Simulation summary

Q: What does r2SCAN+D3(BJ)-ATM give for BaSrO4 in Pmmm (1 + 1 superlattice)?
A: The total (electronic + ionic) dielectric constant is 10.8.

Task: estimate the r²SCAN result for LaZnPO in R-3m.
Answer: total (electronic + ionic) dielectric constant 19.6

Task: estimate the r²SCAN result for InAl4PAs4 in R3m, no. 160 (-1.5% axial strain in the [0001] direction).
Answer: total (electronic + ionic) dielectric constant 10.7

Q: What does GGA-PBEsol give for Mg3Zn3S2Te3Se in Cm (-2% uniaxial strain along [010])?
A: The total (electronic + ionic) dielectric constant is 9.3.

Task: estimate the r2SCAN+D3(BJ) result for CsRbK2Zn2O4 in Amm2, no. 38.
Answer: total (electronic + ionic) dielectric constant 7.5

Q: What does GGA-PBEsol give for ZrSi3C4 in Amm2, no. 38?
A: The total (electronic + ionic) dielectric constant is 15.7.

Q: What does GGA-PBEsol give for MgAgCl3 in P-31m, no. 162 ((11-20) biaxial strain, ε∥ = +2.4%, ε⊥ = 0)?
A: The total (electronic + ionic) dielectric constant is 6.5.

Q: What does r²SCAN give for Cd2InPN4 in Pmn21, no. 31 (remark: doubtful)?
A: The total (electronic + ionic) dielectric constant is 11.8.

Task: estimate the r²SCAN result for BaSrTi2N4 in I-4, no. 82.
Answer: total (electronic + ionic) dielectric constant 18.9

Task: estimate the GGA-PBEsol result for CdTlP3O6 in R3, no. 146.
Answer: total (electronic + ionic) dielectric constant 8.9

When SrTa2O6 (phase not stated) is measured, the static permittivity is 110.
Task: estimate the GGA-PBEsol result for SrTa2O6 in P4/mmm, no. 123 (remark: doubtful: two programs disagree under PBEsol).
Answer: total (electronic + ionic) dielectric constant 96.2

Q: What does GGA-PBEsol give for CsLuScF7 in Amm2?
A: The total (electronic + ionic) dielectric constant is 9.4.